Crystal  Case  Functional  Remark  Result
α-Al2O3(0001) bearing 15.3 bridging OH per nm² (hydroxylated)  reaction O-H* + Al2Cl6 → O-Al2Cl5* + HCl (first ligand exchange), in-plane supercell area of 1.37 nm²  transition-state theory on rev-vdW-DF2//r2SCAN+rVV10  r2SCAN+rVV10 missed its lab check on barriers; a barrierless path may exist; a higher saddle may lie on the way  log10 of the first-order rate constant in s⁻¹ for barrier crossing from the adsorbed state at 100 °C -0.2; log10 of the first-order rate constant in s⁻¹ for barrier crossing from the adsorbed state at 200 °C 2.6; log10 of the first-order rate constant in s⁻¹ for barrier crossing from the adsorbed state at 300 °C 4.5; log10 of the first-order rate constant in s⁻¹ for barrier crossing from the adsorbed state at 400 °C 5.8
α-cristobalite SiO2(101) with 4.9 single silanols per nm²  reaction O-Hf(C5H5)(NMe2)2* + MeOH → O-Hf(C5H5)(NMe2)(OMe)* + HNMe2 (co-reactant's ligand exchange; following O-H* + HfCp(NMe2)3 → O-Hf(C5H5)(NMe2)2* + HNMe2; the grafted Hf is bonded to one O of the surface), 1.63 nm² cell  transition-state theory on RPBE//r2SCAN+rVV10  r2SCAN+rVV10 missed its lab check on barriers; a higher saddle may lie on the way; a lower path may exist  log₁₀ of the first-order rate constant for reaction from the adsorbed state, in s⁻¹, at 300 °C 8.4; log₁₀ of the first-order rate constant for reaction from the adsorbed state, in s⁻¹, at 400 °C 9.1
OH-covered a-Ta2O5 with 4.7 OH nm⁻²  reaction O-H* + O-AlMeCl* → (O)2AlCl* + CH4 (later ligand exchange; following O-H* + AlMe2Cl → O-AlMeCl* + CH4; the grafted Al is bonded to one O and two OH of the surface), A = 1.27 nm² per surface cell  transition-state theory on ωB97M-V//r2SCAN+rVV10  r2SCAN+rVV10 missed its lab check on barriers; one patch of a glass that a learned potential made  decadic logarithm of the kinetic constant for passing over the barrier, k in s⁻¹, at 100 °C 0.7; decadic logarithm of the kinetic constant for passing over the barrier, k in s⁻¹, at 200 °C 3.1; decadic logarithm of the kinetic constant for passing over the barrier, k in s⁻¹, at 300 °C 4.6; decadic logarithm of the kinetic constant for passing over the barrier, k in s⁻¹, at 400 °C 5.7
H-terminated Ge(100)-(2×1) (one H per dimer atom)  etch step (*Ge)GeI3 → *GeI + GeI2(g) (GeI2 leaving; once the site has reacted with 2 HI), simulation cell of 1.28 nm²  transition-state theory on r2SCAN+rVV10  this method missed its lab check on barriers; the products lie above the transition state  lg(k/s⁻¹) for surmounting the energy barrier at 25 °C 3.0; lg(k/s⁻¹) for surmounting the energy barrier at 250 °C 7.3; lg(k/s⁻¹) for surmounting the energy barrier at 600 °C 9.6
Si(100)-(2×1) with one Si–OH and one Si–H on every dimer (same-side OH ordering along the row)  reaction O-H* + O-InMe2* → (O)2InMe* + CH4 (later ligand exchange; following O-H* + InMe3 → O-InMe2* + CH4; the grafted In is bonded to one O and one OH of the surface), in-plane supercell area of 1.18 nm²  transition-state theory on HSE06-D3(BJ)//r2SCAN+rVV10  r2SCAN+rVV10 missed its lab check on barriers  barrier-crossing rate constant at 100 °C expressed as log10(k/s⁻¹) -1.6; barrier-crossing rate constant at 200 °C expressed as log10(k/s⁻¹) 1.3; barrier-crossing rate constant at 300 °C expressed as log10(k/s⁻¹) 3.3; barrier-crossing rate constant at 400 °C expressed as log10(k/s⁻¹) 4.7
β-Si3N4(0001) with 6.0 NH2 and 6.0 NH per nm²  etch step (*N)2(*NH)SiBr + HF(g) → (*N)2(*NH)SiF + HBr(g) (HF replacing Br), 1.50 nm² cell  transition-state theory on HSE06-D3(BJ)//r2SCAN+rVV10  r2SCAN+rVV10 missed its lab check on barriers  base-10 logarithm of the first-order rate constant in s⁻¹ for reaction of the adsorbed reactant at 25 °C -15.0; base-10 logarithm of the first-order rate constant in s⁻¹ for reaction of the adsorbed reactant at 250 °C -2.7; base-10 logarithm of the first-order rate constant in s⁻¹ for reaction of the adsorbed reactant at 600 °C 3.8
bare Si0.5Ge0.5(100) surface, buckled-dimer p(2×2) phase  etch step (*Ge)(*GeCl)(*Si)SiCl → (*Ge)(*Si)SiCl2 + *Ge (Cl moving from its neighbour; once the site has reacted with 1 Cl2), simulation cell of 1.22 nm²  transition-state theory on r2SCAN+rVV10  this method missed its lab check on barriers; one random arrangement of the alloy  lg(k/s⁻¹) for surmounting the energy barrier at 25 °C -8.4; lg(k/s⁻¹) for surmounting the energy barrier at 250 °C 0.8; lg(k/s⁻¹) for surmounting the energy barrier at 600 °C 5.6